Computed values

compound, space group, case, method, remark, result
4H-silicon carbide, No. 186, "pair made of interstitial hydrogen and an arsenic-for-silicon substitution, 4H polytype, charge 0, Cs symmetry, local vibrational mode: the highest of 3", DFT-r2SCAN, -, isotope shift of the harmonic wavenumber (D in place of the defect's H) -400.4 cm-1; harmonic H/D wavenumber ratio (D in place of the defect's H) 1.366
germanium (Ge), -, "pair made of a substitutional sulfur impurity and a substitutional nitrogen impurity, at the measured lattice, charge +1, C3v symmetry, local vibrational mode: the only one, 2-fold degenerate", DFT-r2SCAN, -, isotope shift of the harmonic wavenumber (¹⁵N in place of ¹⁴N at the defect's N) -17.9 cm-1
silicon (Si), -, "pair made of interstitial carbon and a substitutional germanium impurity, charge -1, Cs symmetry, local vibrational mode: the 2nd highest of 2", DFT-r2SCAN, -, isotope shift of the harmonic wavenumber (¹³C in place of ¹²C at the defect's C) -25.1 cm-1; isotope shift of the harmonic wavenumber (³⁰Si in place of ²⁸Si at a Si 1.76 Å from the defect's C) -5.8 cm-1
α-quartz silicon dioxide, No. 154, "pair made of a sulfur-for-oxygen substitution and a boron-for-silicon substitution, charge 0, C1 symmetry, local vibrational mode: the highest of 4, mainly a stretch of O-B", DFT-r2SCAN, "its lab check passed, but had no case like this", isotope shift of the harmonic wavenumber (¹⁰B in place of ¹¹B at the defect's B) 30.8 cm-1; isotope shift of the harmonic wavenumber (¹⁸O in place of ¹⁶O at an O 1.37 Å from the defect's B) -22.4 cm-1
monoclinic HZO (HfZrO4), No. 7, "pair made of interstitial hydrogen and the oxygen vacancy, polar orthorhombic phase, Hf and Zr in alternate (001) planes, charge +1, at a 3-fold site of O, C1 symmetry, local vibrational mode: the highest of 3", DFT-r2SCAN, the H fills the vacancy; the structure may be metastable in r2SCAN, isotope shift of the harmonic wavenumber (D in place of the defect's H) -363.4 cm-1; harmonic H/D wavenumber ratio (D in place of the defect's H) 1.390
monoclinic IGZO (InGaZnO4), No. 10, "silicon-for-gallium substitution, Ga and Zn ordered in rows, charge +1, Cs symmetry, local vibrational mode: the 2nd highest of 4", DFT-r2SCAN, "its lab check passed, but had no case like this", isotope shift of the harmonic wavenumber (³⁰Si in place of ²⁸Si at the defect's Si) -12.5 cm-1
corundum (aluminum oxide), -, "pair made of a carbon-for-aluminum substitution and a carbon-for-aluminum substitution, charge +2, Ci symmetry, local vibrational mode: the 3rd highest of 6, shared by the defect's C and C", DFT-r2SCAN, "its lab check passed, but had no case like this", isotope shift of the harmonic wavenumber (¹³C in place of ¹²C at both of the defect's C) -38.7 cm-1
m-hafnia, -, "pair made of interstitial hydrogen and a nitrogen-for-oxygen substitution, charge 0, at a 3-fold site of O, C1 symmetry, local vibrational mode: the highest of 2, mainly a stretch of N-H", DFT-r2SCAN, -, isotope shift of the harmonic wavenumber (D in place of the defect's H) -918.6 cm-1; harmonic H/D wavenumber ratio (D in place of the defect's H) 1.372; isotope shift of the harmonic wavenumber (¹⁵N in place of ¹⁴N at the defect's N) -6.8 cm-1
CuAu-I ordered InGaAs2, P-4m2, "interstitial H, In and Ga in alternate (001) planes (the real alloy is mostly random), charge +1, Cs symmetry, local vibrational mode: the highest of 3, mainly a stretch of As-H", DFT-r2SCAN, "rough, as the stretch pulls hard on its neighbours", isotope shift of the harmonic wavenumber (D in place of the defect's H) -579.7 cm-1; harmonic H/D wavenumber ratio (D in place of the defect's H) 1.406
gallium(III) nitride (GaN), -, "pair made of a silicon-for-gallium substitution and an iron-for-gallium substitution, charge +1, C1 symmetry, local vibrational mode: the 4th highest of 7, mainly a stretch of N-Si", DFT-r2SCAN, may lie within the host's longitudinal optical band, isotope shift of the harmonic wavenumber (³⁰Si in place of ²⁸Si at the defect's Si) -4.4 cm-1
zinc-blende SiGe, F-43m, "Sn on Ge's site next to interstitial H, an ordered alloy, charge -1, C3v symmetry, local vibrational mode: the highest of 4, mainly a stretch of Si-H", DFT-r2SCAN, "the cell may be too small; rough, as the stretch pulls hard on its neighbours", isotope shift of the harmonic wavenumber (D in place of the defect's H) -418.5 cm-1; harmonic H/D wavenumber ratio (D in place of the defect's H) 1.399
C-type scandia, -, "pair made of the scandium vacancy and a nitrogen-for-oxygen substitution, charge +2, C1 symmetry, local vibrational mode: the 3rd highest of 3", DFT-r2SCAN, "its lab check passed, but had no case like this", isotope shift of the harmonic wavenumber (¹⁵N in place of ¹⁴N at the defect's N) -4.9 cm-1
monoclinic ZrO2, P21/c, "C on O's site next to C on O's site, charge 0, at a 4-fold site of O and a 3-fold site of O, C1 symmetry, local vibrational mode: the only one, mainly a stretch of C-C", DFT-r2SCAN, "its lab check passed, but had no case like this", isotope shift of the harmonic wavenumber (¹³C in place of ¹²C at both of the defect's C) -53.6 cm-1
β-gallium(III) oxide, No. 12, "pair made of interstitial hydrogen and the gallium vacancy, charge -1, at a 4-fold site of Ga, Cs symmetry, local vibrational mode: the 2nd highest of 2, a bend or wag of H across its bond to O", DFT-r2SCAN, -, isotope shift of the harmonic wavenumber (¹⁸O in place of ¹⁶O at an O 0.97 Å from the defect's H) -6.0 cm-1
β-silicon nitride, -, "pair made of a titanium-for-silicon substitution and a carbon-for-silicon substitution, charge -2, C1 symmetry, local vibrational mode: the 2nd highest of 2 found about its light atoms, in a phonon gap", DFT-r2SCAN, "its lab check passed, but had no case like this; the ground state's spin is unsure; the defect has a further local mode, which wasn't calculated; further local modes may be missing; may lie within the host's longitudinal optical band", isotope shift of the harmonic wavenumber (¹³C in place of ¹²C at the defect's C) -11.2 cm-1